Simulation summary

Q: What does r2SCAN give for the (101) surface of IrPtSn4 in P4/mmm (14.8 Å film)?
A: The E_surf is 0.70 J/m2.

Q: What does HISS give for the tetragonal MnNb4Ta3 (110) surface in P4/mmm, no. 123 (6.8 Å film) (remark: doubtful: it includes the strain energy of another functional's geometry)?
A: The E_surf is 1.81 J/m2.

Q: What does r2SCAN give for the rhombohedral ordered AlAs0.6Sb0.4 (11-20) surface in R3m, no. 160 (6.2 Å film)?
A: The E_surf is 0.74 J/m2.

Q: What does r2SCAN give for the hexagonal CdCaPH (11-20) surface in P6_3mc, no. 186 (10.5 Å film)?
A: The E_surf is 0.76 J/m2.

Q: What does MACE-MPA-0 (machine-learned potential) give for the tetragonal MgBaO2 (100) surface in P4/nmm, no. 129 (11.8 Å film)?
A: The E_surf is 0.83 J/m2.

Task: estimate the PBEsol result for the tetragonal IrTa (110) surface in P4/mmm, no. 123 (4.0 Å film).
Answer: E_surf 3.15 J/m2

Task: estimate the r2SCAN+SOC result for the orthorhombic PtZrSi2 (001) surface in Cmcm, no. 63 (9.8 Å film) (remark: doubtful: it includes the strain energy of another functional's geometry).
Answer: E_surf 1.63 J/m2

Q: What does r2SCAN give for the tetragonal In8CuAgNi2 (110) surface in P422, no. 89 (13.9 Å film)?
A: The E_surf is 0.62 J/m2.

Task: estimate the Stillinger-Weber (force field) result for the orthorhombic ZnHg2S3 (010) surface in Cmc2_1, no. 36 (10.5 Å film).
Answer: E_surf 0.71 J/m2

Q: What does HSE06 give for the orthorhombic Al3TaTi2 (010) surface in Cmmm, no. 65 (11.9 Å film) (remark: doubtful: it includes the strain energy of another functional's geometry)?
A: The E_surf is 1.76 J/m2.

Q: What does r2SCAN+D3(BJ) give for the tetragonal BiMgBaH (100) surface in P4/nmm, no. 129 (4.7 Å film)?
A: The E_surf is 0.71 J/m2.

Task: estimate the r2SCAN result for the orthorhombic AuPdCs2O4 (010) surface in Amm2, no. 38 (7.8 Å film).
Answer: E_surf 0.20 J/m2

Q: What does PET-OMat-S (machine-learned potential) give for the tetragonal Fe2WV (110) surface in P4/mmm, no. 123 (7.8 Å film)?
A: The E_surf is 2.80 J/m2.

Q: What does r2SCAN give for the cubic OsBa2H6 (111) surface in Fm-3m, no. 225 (18.4 Å film)?
A: The E_surf is 0.44 J/m2.

Q: What does HSEsol give for the trigonal InAg2Au (11-20) surface in P-3m1, no. 164 (9.1 Å film) (remark: doubtful: it includes the strain energy of another functional's geometry)?
A: The E_surf is 0.74 J/m2.

Q: What does MS1 give for the (001) surface of SrMgAu in Pnma (4.5 Å film) (remark: doubtful: it includes the strain energy of another functional's geometry)?
A: The E_surf is 0.60 J/m2.